First-principles data

## Hf2SSe3 (space group P3m1), +2.4% uniaxial strain along [11-20], other dimensions held
PBE+D3(BJ) results
direction-averaged hole mass m$_{h}$ (harmonic mean): 0.254 m₀
E$_{strained}$ − E$_{unstrained}$: 5.001 meV per atom
uniaxial stress (tension positive): 2.850 GPa

## O2 Zr1 (space group P4$_{2}$/nmc, tetragonal), external pressure of 6 GPa
DFT (LDA) results
static k value: 32.7
expt.: O2 Zr1 (tetragonal, P42/nmc) at ambient pressure: static permittivity 26 (ceramic, 298 K, at 100 kHz)